DFT results

The neutral O vacancy (next to 2 Hf) in ordered Hf0.75Zr0.25O2 [I-42m] (24-atom cell, from the pure elements) was studied in MACE-MPA-0 (machine-learned potential), where its E_f equals 5.89 eV. Within LDA, a neutral Al antisite on the P site (site 1 of 2) in ordered AlAs0.5P0.5 [P3m1] (32-atom cell, from the pure elements) is found to have an E_f of 4.00 eV. A neutral Ga vacancy (next to 6 Ga, 4 Hf and 2 Ti) in HfTiGa4 [I-4m2] (24-atom cell, from the pure elements) was studied in SevenNet-0 (machine-learned potential), where its E_f equals 1.58 eV. The neutral Se vacancy in WSe2 [P6_3/mmc] (under -3% of biaxial strain in the (0001) plane, 24-atom cell, Se-rich) was studied in PBE (remark: doubtful: it includes the strain energy of another functional's geometry), where its E_f equals 2.08 eV. The neutral Sb vacancy (site 1 of 3) in BiSb3Se3Te3 [Cm] (30-atom cell, from the pure elements) was studied in PET-OMat-S+D3(BJ) (machine-learned potential), where its E_f equals 1.84 eV. Within MACE-MPA-0 (machine-learned potential), a neutral Ga antisite on the B site (site 4 of 5) in GaB5As6 [Cm] (36-atom cell, from the pure elements) is found to have an E_f of 0.84 eV. A neutral Ge vacancy (site 1 of 2) in Ge2SiN4 [Cc] (28-atom cell, from the pure elements) was studied in PBE, where its E_f equals 7.82 eV. A neutral As-on-B antisite in GaBPAs [P3m1] (36-atom cell, from the pure elements) was studied in PET-OMat-S (machine-learned potential), where its E_f equals 0.57 eV. A neutral Al antisite on the Li site (next to 4 Al and 4 Li) in AlAgLi2 [F-43m] (32-atom cell, from the pure elements) was studied in MACE-MPA-0 (machine-learned potential), where its E_f equals 0.17 eV. Neutral interstitial O in NbTaCN [Pmm2] (32-atom cell, from the pure elements) was studied in PBE, where its E_f equals -0.05 eV. Within LDA, a neutral Ti antisite on the Ta site in TaTiN2 [P-3m1] (36-atom cell, from the pure elements) (remark: doubtful: it includes the strain energy of another functional's geometry) is found to have an E_f of -0.92 eV. Within RPBE, neutral interstitial Cu in SnZrBa2O6 [I4/m] (30-atom cell, from the pure elements) (remark: doubtful: it includes the strain energy of another functional's geometry) is found to have an E_f of 5.41 eV. Within MACE-MPA-0 (machine-learned potential), a neutral Se interstitial in TiSe [Pnma] (32-atom cell, Ti-rich) is found to have an E_f of 5.37 eV. Within PET-OMat-S+D3(BJ) (machine-learned potential), the neutral Se vacancy (site 4 of 5) in ordered HfSnS1.5Se2.5 [Pm] (24-atom cell, from the pure elements) is found to have an E_f of 1.98 eV. Within WC, the neutral Se vacancy (6-fold site) in a sheet of Sb2Se2Te (under -1.5% of biaxial strain in its plane, 35-atom cell, from the pure elements) (remark: doubtful: it includes the strain energy of another functional's geometry) is found to have an E_f of 2.17 eV. A neutral S vacancy in In4TeSe2S [R3m] (32-atom cell, from the pure elements) was studied in MACE-MPA-0 (machine-learned potential) (remark: doubtful: it includes the strain energy of another functional's geometry), where its E_f equals 1.96 eV. A neutral Ni antisite on the S site in pyrite-type NiS2 [Pa-3] (24-atom cell, Ni-rich) was studied in PET-OMat-S (machine-learned potential), where its E_f equals 0.73 eV. A neutral Te antisite on the Se site in a sheet of ordered GaTe0.25Se0.25S0.5 (32-atom cell, from the pure elements) was studied in MACE-MPA-0 (machine-learned potential), where its E_f equals 0.63 eV. The neutral P vacancy (next to 6 Y) in InY3P4 [Pm-3m] (32-atom cell, from the pure elements) was studied in PBEsol, where its E_f equals 3.08 eV. Within LDA, a neutral Se antisite on the Sn site (site 1 of 2) in PtSn2SSe5 [P3m1] (36-atom cell, from the pure elements) (remark: doubtful: it includes the strain energy of another functional's geometry) is found to have an E_f of 1.43 eV. Within PBE, the neutral N vacancy (site 2 of 3) in GaIn2Sc6N9 [P-31m] (36-atom cell, from the pure elements) is found to have an E_f of 3.69 eV. Within MACE-MPA-0 (machine-learned potential), the neutral P vacancy in AlGa2PAs2 [Imm2] (30-atom cell, from the pure elements) is found to have an E_f of 3.12 eV. Within MACE-MPA-0 (machine-learned potential), a neutral S antisite on the Sb site (site 2 of 2) in ordered Sb2S1.5Te1.5 [P-1] (30-atom cell, from the pure elements) is found to have an E_f of 0.81 eV. Neutral interstitial F in Si2CGe [P-4m2] (32-atom cell, from the pure elements) was studied in PET-MAD-S 1.6 (machine-learned potential), where its E_f equals -1.75 eV. A neutral Zn-on-As antisite (next to 1 Na, 2 Sc and 4 Zn) in NaScZn4As4 [P-1] (30-atom cell, from the pure elements) was studied in PBEsol (remark: doubtful), where its E_f equals 2.00 eV. Within PBEsol, the neutral Cu vacancy in CuMgP [Pnma] (24-atom cell, from the pure elements) is found to have an E_f of 0.43 eV. The neutral Zn vacancy in ordered Cd0.75Zn0.25Te0.5Se0.5 [Cmm2] (32-atom cell, from the pure elements) was studied in MACE-MPA-0+D3(BJ) (machine-learned potential), where its E_f equals 1.53 eV. Within PBEsol, neutral interstitial N in B2 AlNi [Pm-3m] (32-atom cell, Al-rich) is found to have an E_f of 1.55 eV. Neutral interstitial H in AlSb [P1] (30-atom cell, Sb-rich) was studied in PBEsol, where its E_f equals 0.22 eV. A neutral In antisite on the Al site in ordered Sc0.4In0.4Al0.2N [R3m] (40-atom cell, from the pure elements) was studied in PBEsol, where its E_f equals 2.94 eV. A neutral O interstitial in InAl3O6 [R3] (40-atom cell, from the pure elements) was studied in PBEsol (remark: doubtful: it includes the strain energy of another functional's geometry), where its E_f equals 2.18 eV. Within r²SCAN, the neutral N vacancy in Al6PN2As3 [P31m] (36-atom cell, from the pure elements) is found to have an E_f of 4.01 eV.